Calculated properties

Q: What does DFT-PBEsol give for O6 Sr1 Te1 Zr1 (space group P312, No. 149) (remark: without LO-TO splitting)?
A: The highest zone-center phonon frequency is 668 cm⁻¹.

Task: estimate the MEAM (force field) result for Fe5Co2Ni (space group P42/mmc).
Answer: bulk modulus 198 GPa